{"compound": "Sb₂Se₃ (antimony selenide)", "space_group": "Pnma", "system": "freestanding sheet, 2-layer", "method": "PBE+D3(BJ)", "EA [eV]": 4.23, "measured": "Sb2Se3 (Pnma): electron affinity = 4.15 eV"}
{"compound": "TiO₂ (titanium dioxide)", "space_group": "Pnma", "system": "(001)-oriented surface, 4.5 Å thin film", "method": "WC", "EA [eV]": 3.99, "measured": "TiO2 (phase not stated): electron affinity = 3.9 eV"}
{"compound": "YZnAsO (100)", "space_group": "P4/nmm", "system": "4.0 Å thin film", "method": "PBE", "EA [eV]": 3.21}
{"compound": "2H-WTe2", "space_group": "P63/mmc", "system": "sheet, 4 layers", "method": "LDA", "EA [eV]": 3.84}
{"compound": "ZrO2", "space_group": "P42/nmc", "system": "(100) surface, 5.4 Å film", "method": "PBE0@PBE", "EA [eV]": 1.13, "measured": "ZrO2 (phase not stated): electron affinity = 2.5 eV"}
{"compound": "beta-ruthenium tetraphosphide (010)", "space_group": "P1̄", "system": "13.2 Å thin film", "method": "rev-vdW-DF2", "EA [eV]": 5.23}
{"compound": "InGaMgO4", "space_group": "R3m", "system": "(11-20) surface, 8.5 Å film", "method": "PBE", "EA [eV]": 4.33}
{"compound": "ordered Cd₀.₅Zn₀.₅O (010)", "space_group": "Pmc2₁", "system": "12.1 Å thin film", "method": "LDA", "EA [eV]": 5.46}
{"compound": "ordered Sn₀.₅Ge₀.₅O₂ (010)", "space_group": "P2₁/c", "system": "7.0 Å thin film", "method": "HSE03", "EA [eV]": 6.00}
{"compound": "Bi₂Sb₂SeTe₂S₃", "system": "freestanding sheet", "method": "LDA", "EA [eV]": 5.25}
{"compound": "ordered AlSe₀.₅S₀.₅", "space_group": "P6₃mc", "system": "freestanding sheet, 3-layer", "method": "PBEsol+D3(BJ)", "remark": "doubtful", "EA [eV]": 4.39}
{"compound": "zincblende magnesium oxide (110)", "system": "4.9 Å thin film", "method": "AM05", "EA [eV]": 2.34, "measured": "MgO (Fm-3m): electron affinity = 1 eV"}
{"compound": "ScBiSSeTe", "system": "neutral Se-on-S antisite (next to 2 Bi and 4 Sc) in a sheet, 20 atoms per supercell", "method": "LDA", "remark": "doubtful", "EA [eV]": 5.16}
{"compound": "Ga5P4As", "space_group": "Imm2", "system": "(100) surface, 7.9 Å film", "method": "HSE06@PBE", "EA [eV]": 3.80}
{"compound": "cubic diamond (carbon)", "system": "(111)-oriented surface, film thickness: 8.2 Å, termination: H", "method": "PBEsol", "EA [eV]": 0.85}
{"compound": "InGaSe2", "space_group": "R3m", "system": "sheet, 4 layers", "method": "optB88-vdW", "remark": "doubtful", "EA [eV]": 5.17}
{"compound": "ordered MgS₀.₂₅Se₀.₇₅ (112̄0)", "space_group": "R3m", "system": "8.2 Å thin film", "method": "HSE06", "EA [eV]": 3.00}
{"compound": "ordered Ga₀.₅Al₀.₅Sb (112̄0)", "space_group": "R3m", "system": "13.0 Å thin film", "method": "HSE06@PBE", "EA [eV]": 3.83}
{"compound": "Ta₂O₅ (tantalum pentoxide)", "space_group": "Pmmn", "system": "(010)-oriented surface, 19.7 Å thin film", "method": "PBEsol", "EA [eV]": 4.70, "measured": "Ta2O5 (phase not stated): electron affinity = 3.2 eV"}
{"compound": "HfSn4S10", "space_group": "C2/m", "system": "sheet, 1 layer", "method": "optB88-vdW", "remark": "doubtful: the k-mesh, or the interpolation on it, may be too coarse", "EA [eV]": 5.92}
{"compound": "ordered Sb₂S₁.₅Se₁.₅", "space_group": "Pm", "system": "freestanding sheet, 1L", "method": "LDA", "remark": "doubtful", "EA [eV]": 4.58}
{"compound": "GeSiCSn (112̄0)", "space_group": "P3m1", "system": "7.4 Å thin film", "method": "PBEsol", "EA [eV]": 4.34}
{"compound": "PbSbAsO₆ (112̄0)", "space_group": "P312", "system": "10.3 Å thin film", "method": "PBEsol", "EA [eV]": 4.71}
{"compound": "MgV₂O₆ (magnesium metavanadate)", "space_group": "C2/m", "system": "(010)-oriented surface, 6.9 Å thin film", "method": "PBEsol", "EA [eV]": 4.84}